## melt-quenched amorphous InGaZnO4 (quench rate 270 K/ps), Ga atom (bonded to 4 O; 2.75 Å from the defect) at interstitial H (charge -1; as H on metal; nearest metals Zn at 1.7 Å, In at 1.9 Å, Zn at 2.6 Å, Ga at 2.8 Å and Ga at 3.0 Å)
r2SCAN meta-GGA results
remark: not checked against measurements; a learned potential made the glass; usually not the lowest form at this charge; without the cell's charged background, about 0.2 eV higher per unit of positive charge; with the core hole its sign may differ
initial-state Ga 1s binding-energy shift (relative to its element's mean in the defect-free film): -0.14 eV
initial-state Ga 1s binding-energy shift (relative to the same atom without the defect): -0.15 eV